| Formula | Method | Remark | Activation barrier from the separately adsorbed reactants [eV] |
|---|---|---|---|
| CH2C(O)CHC(CH)O* + O* -> CHC(O)CHC(CH)O* + OH* on Ir (100) | r²SCAN+rVV10//rev-vdW-DF2 | the same calculation in rev-vdW-DF2 missed its lab check | 1.25 |